Simulation summary

Formula; Space group; Case; Functional; Lowest ω_opt(Γ) (< 0 if imaginary) [1/cm]
ordered Mg0.5Zn0.5O; R-3m, no. 166; [1-100] axis strained uniaxially by +1.6%; PET-OMAD-S (machine-learned potential); 153.0